Simulation summary

ZnTi(BO3)2 (No. 148) | r2SCAN | density: 4.21 g/cm³ | energy above competing phases: 40 meV/atom | cohesive energy: 6.16 eV/atom
α-As2Te3 | r2SCAN+rVV10 | density: 6.03 g/cm³ | energy above competing phases: -8 meV/atom | cohesive energy: 2.72 eV/atom; vs lab value: density 6.25 g/cm³ (monoclinic), cohesive energy 2.64 eV per atom (heats of formation)
CoNiGe2 (No. 31) | r2SCAN | density: 8.36 g/cm³ | energy above competing phases: 6 meV/atom | cohesive energy: 4.46 eV/atom | states at Fermi level: 0.25 per eV per atom
Zr2MoO6 (No. 2) | r2SCAN+U | density: 6.08 g/cm³ | energy above competing phases: 74 meV/atom
CoNi2GeAs (No. 62) | r2SCAN | density: 8.52 g/cm³ | energy above competing phases: 84 meV/atom | cohesive energy: 4.31 eV/atom | states at Fermi level: 0.56 per eV per atom
Mg4Sn11Te16 (No. 123) | r2SCAN+rVV10 | density: 6.01 g/cm³ | cohesive energy: 3.18 eV/atom | states at Fermi level: 0.289 per eV per atom
NaGaGeO4 (Pna21) | r2SCAN | density: 3.83 g/cm³ | energy above competing phases: -8 meV/atom | cohesive energy: 4.73 eV/atom
PtHg2 (P-62m) | LDA | density: 18.32 g/cm³ | energy above competing phases: 123 meV/atom | states at Fermi level: 0.32 per eV per atom; vs lab value: PtHg2 (PtHg2 type, tetragonal, P4/mmm): density 15.6 g/cm³ (calculated from lattice parameters)